Task: estimate the r²SCAN result for a neutral vacant Cl site in a sheet of AgBrCl (36-atom supercell, elemental reference states).
Answer: defect formation energy 0.86 eV

Task: estimate the GGA-PBEsol result for ScAuAg (P4/mmm).
Answer: energy of formation -0.61 eV per atom

Q: What does GGA-PBEsol give for a (100)-oriented Zr$_{2}$N$_{2}$O surface (C2/m) (film thickness 15.6 Å)?
A: The electron affinity is 2.76 eV.

Q: What does r²SCAN give for IrSn$_{2}$ (Fm$\bar{3}$m)?
A: The density of states within about 0.4 eV of the Fermi level is 0.415 states/eV per atom.